Simulation summary

Compound  Symmetry  System  Method  Remark  Result
HfIn2  P4/mmm  Ge substituting for In, 1 in 16  DFT-r2SCAN  -  unit cell dimension a 3.111 Å; lattice parameter c 7.206 Å; average bond length at the dopant site (9 nearest neighbors) 3.001 Å; lattice volume change on a per-atom basis -1.022 %
YAg8Al4  C2/m  -  DFT-PBEsol  -  unit cell dimension a 10.58 Å; cell parameter along the b axis 9.160 Å; lattice parameter c 5.305 Å
LaYSc6  P-6m2  Zr_{Sc} (site 2 of 2), with 8.33% zirconium  DFT-r2SCAN  -  unit cell dimension a 6.859 Å; lattice parameter c 5.348 Å; average bond length at the dopant site (12 nearest neighbors) 3.357 Å; lattice volume change on a per-atom basis -0.633 %
Ag2GaBS4  I-4  -  DFT-HSE06  -  unit cell dimension a 5.617 Å; lattice parameter c 9.577 Å; ρ 4.666 g/cm3; average nearest-neighbor distance 2.139 Å; min. internuclear distance 1.936 Å
LaRhAl4Si2  P4/mmm  Sn_{Al}, on 1 of 16 sublattice sites  DFT-r2SCAN  -  unit cell dimension a 4.285 Å; lattice parameter c 8.024 Å; average bond length at the dopant site (9 nearest neighbors) 2.863 Å; lattice volume change on a per-atom basis 1.447 %
BeAg2SiTe4  I-4  Sn_{Si}, on 1 of 4 sublattice sites  DFT-r2SCAN  -  unit cell dimension a 6.285 Å; lattice parameter c 11.60 Å; average bond length at the dopant site (4 nearest neighbors) 2.772 Å; lattice volume change on a per-atom basis 1.972 %
MgMnIn4S8  R3m  Hg_{In} (4-fold site), on 1 of 8 sublattice sites  DFT-PBEsol  not the ground state  unit cell dimension a 7.594 Å; lattice parameter c 18.32 Å; average bond length at the dopant site (4 nearest neighbors) 2.543 Å; lattice volume change on a per-atom basis -0.675 %
ordered Hf1.5Zr0.5Mn  P4/mmm  -  DFT-PBEsol  -  unit cell dimension a 3.150 Å; lattice parameter c 10.50 Å